Computed values

compound	space group	experiment	method	remark	bulk modulus [GPa]
ordered AlAs$_{0.75}$P$_{0.25}$	#215	-	DFT (r2SCAN)	-	80
Al3 As1 Ga3 P5	#8	-	DFT (PBEsol)	-	83
TiMoCS	P-6m2	-	PET-OMat-S (machine-learned potential)	-	193
As1 P1 Si1 Zn1	#9	-	PET-OMat-S (machine-learned potential)	-	76
Ti6V3WSi6	P312	-	PET-MAD-S 1.6 (machine-learned potential)	-	156
ordered Al$_{0.75}$Ga$_{0.25}$N	#215	-	PET-OMat-S (machine-learned potential)	-	186
Ge1 Hf1 N2 O1	#9	-	DFT (PBE)	-	91
GaBP2	Pmc21	-	DFT (r2SCAN)	-	118
Sc4AlInN6	C2/m	-	DFT (PBE)	-	196
intermetallic CoAgCu$_{3}$	#44	-	EAM (force field)	doubtful: it relaxed to a cell whose proportions differ from the given one's by over 8%	126
As1 Ga3 In3 Sb5	#8	-	PET-MAD-S 1.6 (machine-learned potential)	-	46
Al5 As1 P3 Sb1	#1	-	MACE-MPA-0 (machine-learned potential)	-	85
Ta$_{3}$V$_{3}$B$_{4}$ (tantalum vanadium boride)	#10	-	PET-OMAD-S (machine-learned potential)	-	243
ordered LuSe$_{0.75}$S$_{0.25}$	#221	-	DFT (PBE)	-	88
rock-salt BaSe	Fm-3m	bulk modulus = 41.5 GPa	PET-OMat-S (machine-learned potential)	-	35
TaNbAs2O10	P4mm	-	SevenNet-0 (machine-learned potential)	-	105